DFT results

Within hybrid DFT (HSE06), the (001) surface of RbZn4(BO3)3 [P2/c] (ending in half a plane of RbBO over O, from the bulk band edges) is found to have a VBM depth below vacuum of 6.39 eV.
The (10-14) surface plane of C18H6Ca3O12 [#148] (O (out of CaO) termination above HCO (out of H2C4O), half a plane of C4O2, HC3 (out of H2C4O), Ca (out of CaO) and 2 C, from the bulk band edges) was studied in r2SCAN+rVV10, where its VBM depth below vacuum equals 7.47 eV.
The (001) surface plane of Ag2SiTe3 [#14] (Ag termination above Te, from the bulk band edges) was studied in hybrid DFT (HSE06), where its VBM depth below vacuum equals 5.11 eV.
The (110) surface plane of Sr3CuIrO6 [#15] (SrO termination above O, from the bulk band edges) was studied in DFT (r2SCAN), where its VBM depth below vacuum equals 3.37 eV.
The (112) surface plane of Mg2ZnMoN4 [#121] (3 N termination above Mg2ZnMo, from the bulk band edges) was studied in DFT (r2SCAN), where its VBM depth below vacuum equals 6.37 eV.
The (132) surface plane of MnFe3O5 [#63] (O (out of FeO) termination above Fe (out of FeO) and O, from the bulk band edges) was studied in hybrid DFT (HSE06), where its VBM depth below vacuum equals 4.61 eV.
The (110) surface plane of Cu2Te2O5Cl2 [#81] (O termination above Cl, from the bulk band edges) was studied in DFT (r2SCAN), where its VBM depth below vacuum equals 6.64 eV.
The (001) surface plane of Ba2TiSe4 [#11] (Ba termination above Se, from the bulk band edges) was studied in hybrid DFT (HSE06), where its VBM depth below vacuum equals 4.65 eV.
The (10-11) surface of La3SnO6 [R-3] (ending in half a plane of Sn over O, from the bulk band edges) was studied in hybrid DFT (HSE06), where its VBM depth below vacuum equals 4.22 eV.
The (10-10) surface of 2H-AuAlO2 [P63/mmc] (ending in AuO2 over 2 Al, from the bulk band edges) was studied in hybrid DFT (HSE06), where its VBM depth below vacuum equals 5.52 eV.
Within DFT (r2SCAN), the (102) surface plane of keutschite (AgCu2AsS4) (S termination above AgCu2AsS2, from the bulk band edges) is found to have a VBM depth below vacuum of 5.69 eV.
In the lab, CaF2 (Fm-3m) shows an ionisation energy of 11.96 eV (printed as work function, counted from valence band top). Within DFT (r2SCAN), the (100) surface plane of PbCl2-type calcium fluoride (F termination above F and 2 Ca, from the bulk band edges) is found to have a VBM depth below vacuum of 8.75 eV.
Within hybrid DFT (HSE06), the (010) surface plane of indium(III) selenide [#9] (In termination above Se, from the bulk band edges) is found to have a VBM depth below vacuum of 6.70 eV.
The (010) surface plane of BaMoO3(SeO3) [#14] (half a plane of O termination above O, Mo, half a plane of O and Se, from the bulk band edges) was studied in DFT (r2SCAN), where its VBM depth below vacuum equals 8.23 eV.
The (110) surface of SeO2 [P42/mbc] (ending in half a plane of O over half a plane of Se, half a plane of O, half a plane of Se, 2 O, half a plane of O and Se, from the bulk band edges) was studied in r2SCAN+rVV10, where its VBM depth below vacuum equals 8.49 eV.
Within r2SCAN+U, the (01-1) surface plane of Mn3Nb(PO4)4 [#1] (half a plane of O termination above Mn, from the bulk band edges) is found to have a VBM depth below vacuum of 4.88 eV.
The (11-1) surface plane of LuMoO4 [#15] (half a plane of O termination above Mo, from the bulk band edges) was studied in r2SCAN+U, where its VBM depth below vacuum equals 6.99 eV.
Within DFT (r2SCAN), the (10-1) surface plane of lanthanum oxyorthosilicate [#15] (half a plane of O termination above O, from the bulk band edges) is found to have a VBM depth below vacuum of 6.13 eV.
Within r2SCAN+U, the (0001) surface plane of CaCrF6 [#148] (half a plane of Ca termination above 3 F, from the bulk band edges) is found to have a VBM depth below vacuum of 8.74 eV.
Within r2SCAN+rVV10, the (110) surface of CuGaTeSe [I212121] (ending in CuGaTe2 over CuGaSe2, from the bulk band edges) is found to have a VBM depth below vacuum of 4.91 eV.
The (001) surface plane of güggenite (Cu2MgO3) (Mg termination above O and 2 Cu, from the bulk band edges) was studied in DFT (r2SCAN), where its VBM depth below vacuum equals 3.66 eV.
Within r2SCAN+rVV10, the (012) surface plane of SbAsSe3 [#11] (half a plane of Se termination above As, from the bulk band edges) is found to have a VBM depth below vacuum of 5.53 eV.
The (20-1) surface plane of Ba2UO2(PO4)2 [#12] (Ba termination above O, from the bulk band edges) was studied in hybrid DFT (HSE06), where its VBM depth below vacuum equals 6.40 eV.
The (110) surface plane of Hg2GeSiP4 [#82] (P termination above HgGe, from the bulk band edges) was studied in hybrid DFT (HSE06), where its VBM depth below vacuum equals 5.44 eV.